First-principles data

compound & case & theory & lowest Wiberg bond order from Ce to the ligand's sulfuryl O & highest Wiberg bond order from Ce to the ligand's sulfuryl O & Wiberg bond index (WBI) between Ce and the hydroxo ligand & minimum Ce–water Wiberg bond order & largest Ce–water Wiberg bond order \\
\hline
aqueous species Ce(SO$_4$)$_2$(OH)(H$_2$O)$_5$²⁻ & dodecahedral, doublet, ligand bound by 2 sulfuryl O; ligand, in any protonation state: sulfate & ωB97M-V/SMD//B3LYP-D4 with no outer waters & 0.36 & 0.38 & 0.75 & 0.24 & 0.30 \\